formula	space group	case	theory	result
Sr3Ga4	Immm	(001) surface, ending in Sr over Ga	r2SCAN meta-GGA	workfunction 2.54 eV
AlBCaO4	Ccc2	Si on the Al site (Si_Al)	r2SCAN with HSE06 band edges	no. of unpaired electrons for defect charge +1 0.00; no. of unpaired electrons for defect charge 0 1; no. of unpaired electrons for defect charge -1 0.00